1. In3PAs2 [P3m1], (11-20) surface, 8.6 Å film: HSE06 VBM depth below vacuum 5.4 eV
2. PbSb2O6-type O$_6$Sb$_2$Sr [P$\bar{3}$1m]: SevenNet-l3i5 (machine-learned potential) B$_0$ 89 GPa
3. Al$_2$C$_2$TiW$_3$ [P$\bar{3}$m1]: PBE mean density of states in a window of roughly ±0.4 eV centred on E$_F$ 0.456 states/eV per atom
4. AlGa$_3$In$_2$N$_6$ [P3m1], phosphorus-on-nitrogen substitution (site 6 of 6), site fraction 1/24: r2SCAN lattice parameter a 3.312 Å, lattice constant c 16.30 Å, mean dopant-site bond length (CN = 4) 2.213 Å, relative change in volume per atom 2.713 %
5. HfSSe [P$\bar{3}$m1], arsenic-on-selenium substitution (site 1 of 2), site fraction 1/16: PBE+D3(BJ) substitution energy 2.0 eV
6. CGeSi$_2$ [P$\bar{4}$m2]: revPBE B$_0$ 107 GPa
7. Pd3CuSn4 [P-3m1], (10-10) surface, 3.6 Å film: optB88-vdW (remark: doubtful) mean density of states in a window of roughly ±0.2 eV centred on E$_F$ 0.493 states/eV per atom
8. Ir$_2$Ni, (0001) film, film thickness ~13 Å, {111}-oriented with respect to the parent cubic axes: PBE WF 5.5 eV
9. Mg3ZnO4 [P4/mmm], (110) surface, 8.5 Å film: PBE VBM depth below vacuum 4.9 eV
10. C$_2$GeSi$_3$(100) surface [Imm2], 9.6 Å slab: PBEsol EA 4.8 eV
11. L12 AgCu$_3$ [Pm$\bar{3}$m], neutral copper-on-silver antisite, silver-rich, 32 atoms/cell: r2SCAN energy of formation -0.4 eV
12. Zr2CN [R-3m], Si substituting for C, 1 in 8: PBEsol mean density of states in a window of roughly ±0.4 eV centred on E$_F$ 0.289 states/eV per atom
13. Al$_3$AsIn$_2$P$_4$ [Cm], hafnium-on-indium substitution, site fraction 1/6: LDA (remark: doubtful: it includes the strain energy of another functional's geometry) substitution energy 0.5 eV
14. CoNiTa$_4$ [I422]: PET-OMat-S (machine-learned potential) mixing enthalpy with respect to I4/mcm Ta$_2$Co and I4/mcm Ta$_2$Ni 0.063 meV atom⁻¹
15. Al(110) surface, 5.7 Å slab: r2SCAN WF 4.2 eV; vs lab value: work function = 4.28 eV (fcc, (110) face)
16. MoNiSi(110) surface [F$\bar{4}$3m], 9.9 Å slab: r2SCAN net magnetic moment μ 0.4 μB per atom